First-principles data

[HSE06@PBE] Tl3AsS3 [R3m], +0.8% biaxial strain in the (0001) plane: calculated direct band gap = 1.296 eV
[PBEsol] HgMn3S2Se2 [R3m, rhombohedral]: net magnetic moment μ = 1.85 μ_B/atom
[rSCAN] Ga2Al6P6BiSb [Cm, monoclinic], pressurized to 1 GPa (remark: doubtful: the average over energy may be far from the value at the Fermi level itself, and can even change the other way): density of electronic states g(E) within roughly 0.4 eV on either side of the Fermi level = 0.080 states/eV per atom
[SevenNet-0 (machine-learned potential)] NiMn7 [Pmmm, orthorhombic]: average volume per atom = 10.8 A^3/atom
[PET-MAD-S 1.6 (machine-learned potential)] Zr7C3N4 [R-3m, rhombohedral], uniaxially strained by -1.5% along [11-20]: strain energy per atom = 3.240 meV atom⁻¹, uniaxial stress (+ tensile, − compressive) = -5.397 GPa
[PBEsol] ordered Hf0.75Zr0.25Fe2 [R3m, rhombohedral]: density of electronic states g(E) within roughly 0.4 eV on either side of the Fermi level = 0.913 states/eV per atom, spin polarization around the Fermi energy = -13.24 %, largest atomic spin magnetic moment = 1.770 μ_B
[PBEsol] NiHfSiAs [P4/nmm, tetragonal]: net magnetic moment μ = 0.04 μ_B/atom
[HISS] NiCu5 [Cmmm], at 2.5 GPa: density of electronic states g(E) within roughly 0.2 eV on either side of the Fermi level = 0.216 states/eV per atom
[optB88-vdW] ordered CdTe0.75S0.25 [Pm-3m, cubic] (remark: without LO-TO splitting): highest optical phonon frequency at Γ = 135 cm-1
[vdW-DF] Zn2Ni4Sc3 [C2/m, monoclinic]: density of electronic states g(E) within roughly 0.2 eV on either side of the Fermi level = 0.617 states/eV per atom
[HSEsol] Pb3Cl4Br2 [P-3m1]: calculated band gap = 3.79 eV
[PBEsol] ordered LuSe0.8S0.2 [I4/mmm, tetragonal], under biaxial strain of -3% in the (001) plane (remark: doubtful): strain energy per atom = 25.66 meV atom⁻¹